Calculated properties

- VWMoRu in F-43m, (110) surface, 6.5 Å film: HSE work function Φ 4.80 eV